DFT results

With SevenNet-l3i5 (machine-learned potential), we obtain for the neutral Ge_Si defect (site 2 of 4) in ordered Ge0.125Si0.875 [P-4m2] (32-atom supercell at -3% equibiaxial strain parallel to (001), Si-rich growth conditions) a formation energy of -0.2 eV.
Calculations on the neutral V_O defect (site 2 of 3) in tantalum pentoxide (Ta2O5) [Cmmm] (Ta-rich limit, 28-atom supercell) with PBEsol yield a formation energy of 1.8 eV.